DFT results

We ran DFT (PBEsol) on InGa5Sb3BiAs2 (Pm) and found that its energy of mixing from InGa5Sb3As3 and InGa5Sb3Bi3 in the Pmm2 structure is 5.647 meV/atom.